DFT results

In the lab, LuCrO3 (orthorhombic perovskite, Pnma) shows an ordered moment of 2.5 μB (for Cr, neutron diffraction). According to r²SCAN+U, lutetium chromite (LuCrO3) (R-3) has a largest atomic moment of 2.48 μB, a magnetisation of 0.00 T and a lead of parallel spins over the best other order of -1 meV per magnetic atom.

According to r²SCAN+rVV10, GdCCl (C2/m) has a formation energy of -1.50 eV per atom.

As measured, AlPO4 (phase not stated) has an optical gap of 8.1 eV. At the GW (G₀W₀@r²SCAN) level, CrVO4-type aluminum orthophosphate shows a calculated band gap of 9.03 eV.

When Bi2WO6 (Pca21) is measured, the density is 9.5 g/cm³. At the HSE06 level, BWO (Bi2WO6) (P2/c) shows a calculated least direct gap of 3.34 eV and a density of 9.20 g/cm³.

According to r²SCAN+rVV10, cesium barium sulfide (Cs2Ba3S4) (C2/m) has a volume of 40.0 Å³ per atom.

At the PBEsol, at 300 K with vibrations level, VReTcP (I-4) shows a volume at 300 K with vibrations by PBEsol of 13.20 Å³ per atom.

According to r2SCAN, cesium rhodium oxide (Cs4RhO4) (I4/m) has a formation energy of -1.27 eV per atom.

According to r2SCAN, lithium lutetium oxide (LiLuO2) (R-3m) has a volume of 11.6 Å³ per atom.